{"formula": "PtNi₅", "sg": "No. 189", "xc": "r2SCAN meta-GGA", "reflectance (λ = 450 nm) [%]": 68, "reflectance (λ = 550 nm) [%]": 68, "reflectance (λ = 633 nm) [%]": 71, "reflectance (λ = 650 nm) [%]": 72}
{"formula": "ZnPt₃Ni₄", "sg": "No. 51", "xc": "r2SCAN meta-GGA", "μ_0M_s [T]": 0.41, "spin polarization of the density of states at the Fermi level [%]": -47}
{"formula": "Bi₂CdAm", "sg": "No. 139", "xc": "r2SCAN+rVV10", "bulk resistivity times mean free path along the axis where the product is largest [×10⁻¹⁶ Ω m²]": 92.8}
{"formula": "PtPdZrSc", "sg": "No. 216", "xc": "r2SCAN meta-GGA", "imaginary part of the dielectric constant due to interband transitions at 3 eV": 4.1, "imaginary part of the dielectric constant due to interband transitions at 5 eV": 13}
{"formula": "SrSiS₃", "sg": "No. 14", "xc": "r2SCAN+rVV10", "conduction-band effective mass [mₑ]": 2.10}
{"formula": "Ag5InGa2", "sg": "Immm", "xc": "r2SCAN meta-GGA", "real part ε1 of the complex permittivity for 633 nm light": -25, "absorptive part ε2 of the complex permittivity for 633 nm light": 16}
{"formula": "RuMg₃La", "sg": "No. 11", "xc": "r2SCAN meta-GGA", "imaginary part of the dielectric constant due to interband transitions at 0.5 eV": 80, "imaginary part of the dielectric constant due to interband transitions at 0.75 eV": 60, "imaginary part of the dielectric constant due to interband transitions at 1 eV": 43, "imaginary part of the dielectric constant due to interband transitions at 1.25 eV": 33, "imaginary part of the dielectric constant due to interband transitions at 1.5 eV": 25, "imaginary part of the dielectric constant due to interband transitions at 2 eV": 18}
{"formula": "Cu₂RuTi₃", "sg": "No. 123", "xc": "r2SCAN meta-GGA", "imaginary part of the dielectric constant due to interband transitions at 0.5 eV": 52, "imaginary part of the dielectric constant due to interband transitions at 0.75 eV": 34, "imaginary part of the dielectric constant due to interband transitions at 1 eV": 29, "imaginary part of the dielectric constant due to interband transitions at 1.25 eV": 25, "imaginary part of the dielectric constant due to interband transitions at 1.5 eV": 26, "imaginary part of the dielectric constant due to interband transitions at 2 eV": 18}
{"formula": "GaS₂", "sg": "No. 2", "xc": "r2SCAN+rVV10", "shear modulus G [GPa]": 15.8, "elastic modulus [GPa]": 39.3, "Poisson's ratio": 0.25, "mass density [g cm⁻³]": 3.34, "inverse volume compressibility [GPa]": 19.1, "universal anisotropy factor AU": 4.8}
{"formula": "Cr₂Fe₃Si₃O₁₂", "sg": "No. 9", "xc": "r2SCAN+U shifted to the HSE06 gap", "refractive index extrapolated to infinite wavelength": 1.93, "optical permittivity ε_opt": 3.71, "real part of the complex refractive index at 589 nm": 1.96, "reciprocal dispersive power": 36, "direct absorption onset at α = 1 μm⁻¹ [eV]": 4.21, "calculated optical absorption onset relative to Eg [eV]": 0.44}
{"formula": "Ga₂PtLa₅", "sg": "No. 55", "xc": "r2SCAN meta-GGA", "calculated VBM–CBM gap [eV]": 0.00}
{"formula": "PaInTl₂F₈", "sg": "No. 119", "xc": "r2SCAN meta-GGA", "hull distance [meV atom⁻¹]": 47, "cohesive energy per atom [eV atom⁻¹]": 4.67, "mass density [g cm⁻³]": 6.53, "formation energy per atom including spin-orbit coupling [eV atom⁻¹]": -2.979}
{"formula": "Zr₃CaK₂O₈", "sg": "No. 160", "xc": "r2SCAN+SOC", "r2SCAN gap with SOC [eV]": 4.71}
{"formula": "CoPd3", "sg": "P4/mmm", "xc": "r2SCAN meta-GGA", "electronic DOS at the Fermi energy [per eV per atom]": 0.93}
{"formula": "Ga₃Ni₁₂Co", "sg": "No. 123", "xc": "r2SCAN meta-GGA", "Fermi-level DOS projected onto Co 3d orbitals (per eV per Co atom)": 1.02, "Fermi-level DOS projected onto Ni 3d orbitals (per eV per Ni atom)": 0.57, "Fermi-level DOS projected onto Ga 4s orbitals (per eV per Ga atom)": 0.067, "Fermi-level DOS projected onto Ga 4p orbitals (per eV per Ga atom)": 0.14}
{"formula": "FeHf₃N", "sg": "No. 63", "xc": "r2SCAN meta-GGA", "electronic DOS at the Fermi energy [per eV per atom]": 0.57}
{"formula": "C₁₁H₁₂N₄", "sg": "No. 2", "xc": "r2SCAN+rVV10", "average Bader volume of C [Å3]": 9.6, "average Bader volume of H [Å3]": 6.5, "average Bader volume of N [Å3]": 13.7}
{"formula": "Tl4BrCl3", "sg": "Pmmm", "xc": "r2SCAN+rVV10", "average QTAIM charge of Tl [e]": 0.71, "average QTAIM charge of Br [e]": -0.66, "average QTAIM charge of Cl [e]": -0.73}
{"formula": "NbScLaNaO₆", "sg": "No. 12", "xc": "r2SCAN meta-GGA", "main component Vzz of the EFG tensor at Nb [×10²¹ V/m²]": 2.48, "EFG asymmetry (Nb)": 0.45, "modulus of the niobium nuclear quadrupole coupling e²Qq/h [MHz]": 19.2, "Nb NQR frequency ν_NQR (highest line) [MHz]": 3.15}
{"formula": "Ru₂SrB₂", "sg": "No. 139", "xc": "r2SCAN meta-GGA", "incompressibility [GPa]": 103}
{"formula": "La2Co2AlC", "sg": "Immm", "xc": "r2SCAN meta-GGA", "incompressibility [GPa]": 87}
{"formula": "Au2Se", "sg": "Pn-3m", "xc": "r2SCAN+rVV10", "hull distance [meV atom⁻¹]": 166, "cohesive energy per atom [eV atom⁻¹]": 3.34, "mass density [g cm⁻³]": 9.43, "formation energy per atom including spin-orbit coupling [eV atom⁻¹]": 0.145}
{"formula": "ZrCuKF₇", "sg": "No. 63", "xc": "r2SCAN+U", "main component Vzz of the EFG tensor at K [×10²¹ V/m²]": 2.12, "EFG asymmetry (K)": 0.46, "modulus of the potassium nuclear quadrupole coupling e²Qq/h [MHz]": 3.09, "K NQR frequency ν_NQR (highest line) [MHz]": 1.60, "main component Vzz of the EFG tensor at Cu [×10²¹ V/m²]": -22.2, "EFG asymmetry (Cu)": 0.69}
{"formula": "Ta2CoIrGe2", "sg": "Pm", "xc": "r2SCAN meta-GGA", "Ge 4s orbital occupancy per atom": 1.4, "occupied Ge 4s band center relative to the valence band maximum [eV]": -9.08, "Ge 4p orbital occupancy per atom": 3.1, "occupied Ge 4p band center relative to the valence band maximum [eV]": -3.24}